{"compound": "SrTl2O2", "space_group": "P-3m1", "method": "DFT-r2SCAN", "magnetic moment per atom [μ_B/atom]": 0.00}
{"compound": "Sc2NiLi6O7", "space_group": "P-1", "method": "r2SCAN+rVV10", "magnetic moment per atom [μ_B/atom]": 0.00}
{"compound": "ScSbS3", "space_group": "Pnma", "method": "DFT-r2SCAN", "bulk modulus B_0 [GPa]": 30}
{"compound": "Cs4Te3SeS2(1-11)", "space_group": "P1", "method": "r2SCAN+rVV10", "surface energy [J m-2]": 0.26}
{"compound": "Zn2GeSiN4", "space_group": "P2_1", "method": "DFT-r2SCAN", "magnetic moment per atom [μ_B/atom]": 0.00}
{"compound": "MoPo2", "space_group": "P6_3/mmc", "system": "temperature: 600, bands: hse06, carriers: electrons, doping: 19", "method": "strained cells' levels (r2SCAN, without spin-orbit coupling)", "conduction-band deformation potential [eV]": 1.5}
{"compound": "MgMnS2", "space_group": "Pmn21", "method": "r2SCAN+rVV10", "ρ [g/cm³]": 2.64, "E_hull (compound itself excluded from the hull) [meV per atom]": 73, "cohesive energy of the solid [eV atom⁻¹]": 4.19}
{"compound": "Pd5BH4", "space_group": "I4", "method": "DFT-r2SCAN", "modulus of elasticity in shear [GPa]": 29, "modulus of elasticity in tension [GPa]": 83}
{"compound": "Hg2Pt5Ti", "space_group": "P4/mmm", "method": "DFT-r2SCAN", "r2SCAN logarithmically averaged phonon energy ħω_log [meV]": 7.9, "λ_ep⟨(ħω)²⟩ [meV²]": 24}
{"compound": "Rh4Al2O9", "space_group": "P321", "system": "temperature: 300", "method": "Boltzmann equation in r2SCAN", "r2SCAN direction-averaged lattice thermal conductivity κ_L at 300 K [W m⁻¹ K⁻¹]": 19.3, "lowest principal lattice thermal conductivity at 300 K from the phonon Boltzmann equation with r2SCAN force constants [W m⁻¹ K⁻¹]": 17.52, "κ_L,max/κ_L,min at 300 K (r2SCAN, BTE)": 1.15, "average phonon broadening relative to mode frequency at 300 K from the BTE with the r2SCAN functional [%]": 0.70, "coherence fraction κ_C/(κ_P + κ_C) at 300 K from r2SCAN BTE calculations [%]": 2.51}
{"compound": "Be2SnGeP4", "space_group": "P-4m2", "method": "DFT-r2SCAN", "cell volume per atom [Å^3/atom]": 18.7}
{"compound": "Sn2Mn3Li3(110)", "space_group": "Pn-3m", "method": "DFT-r2SCAN", "vacuum work function [eV]": 3.19}
{"compound": "Tc3Hf4ScO", "space_group": "P4/mmm", "method": "DFT-r2SCAN", "magnetic moment per atom [μ_B/atom]": 0.00}
{"compound": "AlGaTe5", "space_group": "Cm", "method": "r2SCAN+rVV10", "modulus of elasticity in shear [GPa]": 14, "modulus of elasticity in tension [GPa]": 34}
{"compound": "MnMg6S8", "space_group": "Fm-3m", "method": "DFT-HSE06", "calculated direct band gap [eV]": 1.65}
{"compound": "CuYO2", "space_group": "R-3m", "system": "temperature: 300", "method": "Boltzmann equation in PET-MAD, on a structure that the potential relaxed and DFT didn't", "MLIP-BTE ⟨κ_lat⟩ at 300 K [W m⁻¹ K⁻¹]": 21.73, "largest principal value of the lattice thermal conductivity tensor at 300 K (machine learning interatomic potential, phonon BTE) [W m⁻¹ K⁻¹]": 25.82, "lattice thermal conductivity along the least conductive direction at 300 K (BTE, machine-learned potential) [W m⁻¹ K⁻¹]": 19.69, "ratio of κ_L along the most conductive direction to that along the least conductive at 300 K (Boltzmann transport, ML interatomic potential)": 1.31, "direction-averaged LTC in the isotopically pure limit at 300 K (MLP-based phonon BTE) [W m⁻¹ K⁻¹]": 21.94, "MLIP-predicted mean relative line width of the phonon modes at 300 K from the Peierls-Boltzmann equation [%]": 1.64}